Computed values

Formula	Symmetry	Case	Theory	Result	experiment
Zr2SiS2	P4/nmm	spin-orbit: if heavy	r2SCAN meta-GGA	phonon-limited resistivity at 300 K along the best direction 25.17 μΩ cm; ratio of the highest to the lowest resistivity by direction 64.41; phonon-limited resistivity at 77 K by Ziman's formula in r2SCAN, with any correction for spin-orbit coupling 6.08 μΩ cm; rise of the phonon-limited resistivity with temperature at 300 K in r2SCAN, with any correction for spin-orbit coupling 0.365 % per K; Drude lifetime of the electrons at 300 K in r2SCAN, with any correction for spin-orbit coupling 6.6 fs; plasma energy in r2SCAN, with any correction for spin-orbit coupling 4.46 eV	-
MgAuSb	F-43m	-	phonons alone in r2SCAN, at 300 K	mean free path of electrons at 300 K 22.5 nm	-
TiSn5O12	P-421m	-	G0W0 with spin-orbit coupling	computed band gap 3.21 eV	-
magnesium aluminum oxide	Imma	-	r2SCAN meta-GGA	net magnetic moment 0.00 μB per atom	-
gallium(III) nitride	P3m1	-	HSE06 hybrid DFT	formation energy -0.23 eV per atom	GaN (P63mc): formation enthalpy = -160 kJ/mol
Ba2SnSbO6	Fm-3m	-	r2SCAN+rVV10	spin polarisation of the current, negative for the minority spin 0.00 %; root-mean-square Fermi velocity 9.45 10⁵ m/s; lowest plasma frequency of any direction 3.66 eV; resistivity times mean free path 35.5 10⁻¹⁶ Ω m²; resistivity times mean free path, along the best axis 35.5 10⁻¹⁶ Ω m²; resistivity times mean free path, along the worst axis 35.5 10⁻¹⁶ Ω m²	-
Cu6Cr3RhMo4O24	R-3	-	r2SCANh	density 5.95 g/cm³; energy above competing phases 34 meV/atom	-
copper antimony ditelluride	Pnma	temperature: 600, bands: hse06, carriers: holes, doping: 19	strained cells' levels (r2SCAN, without spin-orbit coupling)	holes' deformation potential 1.7 eV	-
zinc-blende CdSe	F-43m	temperature: 300	r2SCAN+rVV10	lattice thermal conductivity along c at 300 K by the Boltzmann equation in r2SCAN 7.12 W/(m K)	CdSe (hexagonal, P63mc): thermal conductivity = 6.9 W/(m K) (single crystal, along c)
Hf2BeB3	Pmm2	-	Ziman's formula (on r2SCAN's electron-phonon coupling, with PBEsol's spin-orbit correction)	rise of the phonon-limited resistivity with temperature at 300 K 0.479 % per K	-
Mg2TiNi2	P-3m1	-	r2SCAN meta-GGA	root-mean-square Fermi velocity 3.90 10⁵ m/s; plasma frequency along a 4.90 eV; plasma frequency along b 4.90 eV; plasma frequency along c 3.68 eV	-
GaAlTe2	R3m	temperature: 300	r2SCAN+rVV10	lattice thermal conductivity in its best direction at 300 K by the Boltzmann equation in r2SCAN 18.57 W/(m K); mean lattice thermal conductivity with one isotope of each element at 300 K by the Boltzmann equation in r2SCAN 13.60 W/(m K); share of the heat-carrying phonons' scattering that is by four-phonon collisions at 300 K by the Boltzmann equation in r2SCAN 11.1 %; free path beyond which half of the heat is carried at 300 K by the Boltzmann equation in r2SCAN 99.7 nm; lattice thermal conductivity along a at 300 K by the Boltzmann equation in r2SCAN 18.57 W/(m K); lattice thermal conductivity along b at 300 K by the Boltzmann equation in r2SCAN 18.57 W/(m K)	-
ScSbSe3	I4/m	-	HSE06 hybrid DFT	computed band gap 1.69 eV	-
CsKI2	R-3m	-	r2SCAN+rVV10	volume 49.3 Å³ per atom	-
Zr3N2	Immm	-	r2SCAN meta-GGA	density 6.84 g/cm³; energy above competing phases 9 meV/atom; cohesive energy 6.93 eV/atom; states at Fermi level 0.39 per eV per atom	-
rubidium auride	Pm-3m	-	G0W0 from r2SCAN	computed excess of the least direct gap over the band gap by G0W0, before the exciton 1.54 eV	-
SnGeS2	P21/m	-	HSE06 hybrid DFT	computed band gap 1.47 eV	-
thallium bismuth ditelluride(10-13) surface	P63/mmc	-	r2SCAN+rVV10	surface energy 0.39 J/m²	-
K5Sr2O2	I-42m	-	r2SCAN meta-GGA	density 1.45 g/cm³; energy above competing phases 61 meV/atom; cohesive energy 2.76 eV/atom; states at Fermi level 0.41 per eV per atom	-
HgCd3Se4	Pmn21	-	r2SCAN+rVV10	volume 28.6 Å³ per atom	-
copper iodate	P21	-	r2SCAN+U	volume 14.7 Å³ per atom	-
Ba2ZnGa7	P-4m2	-	linear response in r2SCAN	electron-phonon coupling λ 0.37	-
TmBO3	C2/c	(31-1) surface	r2SCAN meta-GGA	surface energy 1.00 J/m²	-
Ti2SiC MAX phase	-	spin-orbit: if heavy	phonons alone in r2SCAN, at 300 K	phonon-limited resistivity at 300 K in r2SCAN, with any correction for spin-orbit coupling 17.63 μΩ cm; mean free path of electrons at 300 K in r2SCAN, with any correction for spin-orbit coupling 7.8 nm	-